Computed values

r²SCAN gives a complex of magnesium at the silicon position and a fluorine interstitial in 4H-SiC (4H polytype, charge +1, C1 but nearly Cs symmetry, local vibrational mode: the highest of 5, mostly of atoms other than the defect's F and Mg, in a phonon gap) (remark: its lab check passed, but had no case like this; the ground state's spin is unsure) an ω_harm of 699 cm⁻¹ and a harmonic frequency with ¹³C replacing one ¹²C atom 2.23 Å from the defect's Mg of 680 cm⁻¹.